DFT (r2SCAN) run on (100)-oriented intermetallic Cr₄Ru surface [I4/m], thickness t = 12.8 Å finished: mean distance to the nearest neighbour = 2.379 Å, distance between the film's outermost nuclei = 11.76 Å, shortest distance between two atoms = 2.251 Å
DFT (r2SCAN) run on hafnium zirconium nitride (Hf₂ZrN₂) [R3m], (11-20) face, thickness t = 9.6 Å finished: mean distance to the nearest neighbour = 2.139 Å, distance between the film's outermost nuclei = 8.041 Å, shortest distance between two atoms = 2.010 Å
DFT (r2SCAN) run on Ag4SiSe4 [Cm], (010) surface, 4.4 Å film finished: mean distance to the nearest neighbour = 2.418 Å, distance between the film's outermost nuclei = 3.792 Å, shortest distance between two atoms = 2.260 Å
DFT (r2SCAN) run on Mg2PdAu8 [C2/m], (001) surface, 6.2 Å film finished: mean distance to the nearest neighbour = 2.752 Å, distance between the film's outermost nuclei = 5.269 Å, shortest distance between two atoms = 2.704 Å
hybrid DFT (HSE06) run on cadmium zinc sulfide (CdZn₃S₄) [Cm], (010) face, thickness t = 5.8 Å finished: mean distance to the nearest neighbour = 2.313 Å, distance between the film's outermost nuclei = 4.319 Å, shortest distance between two atoms = 2.256 Å
DFT-PBEsol run on (100)-oriented intermetallic FeRhNi₂ surface [I4/mmm], thickness t = 3.6 Å finished: mean distance to the nearest neighbour = 2.402 Å, distance between the film's outermost nuclei = 1.745 Å, shortest distance between two atoms = 2.375 Å
DFT (r2SCAN) run on barium gold oxide (Ba₂AuO₄) [I4/mmm], (001) face, thickness t = 6.4 Å finished: mean distance to the nearest neighbour = 2.277 Å, distance between the film's outermost nuclei = 4.091 Å, shortest distance between two atoms = 2.045 Å
DFT (r2SCAN) run on V5Ru6Si [Cmmm], (010) surface, 19.0 Å film finished: mean distance to the nearest neighbour = 2.517 Å, distance between the film's outermost nuclei = 17.19 Å, shortest distance between two atoms = 2.403 Å
DFT (r2SCAN) run on (11-20)-oriented LaSnSbO₆ surface [P312], thickness t = 5.3 Å finished: mean distance to the nearest neighbour = 1.974 Å, distance between the film's outermost nuclei = 4.504 Å, shortest distance between two atoms = 1.872 Å
DFT-PBEsol run on (10-10)-oriented intermetallic Au₃Ag₃Ga surface [P6₃/m], thickness t = 13.1 Å finished: mean distance to the nearest neighbour = 2.670 Å, distance between the film's outermost nuclei = 11.97 Å, shortest distance between two atoms = 2.454 Å
DFT (r2SCAN) run on (110)-oriented intermetallic W₂Mo₃ surface [I4/mmm], thickness t = 6.7 Å finished: mean distance to the nearest neighbour = 2.666 Å, distance between the film's outermost nuclei = 4.341 Å, shortest distance between two atoms = 2.653 Å
DFT (r2SCAN) run on magnesium nickel silicide (Mg₂NiSi) [P6₃/mmc], (11-20) face, thickness t = 4.1 Å finished: mean distance to the nearest neighbour = 2.489 Å, distance between the film's outermost nuclei = 2.508 Å, shortest distance between two atoms = 2.181 Å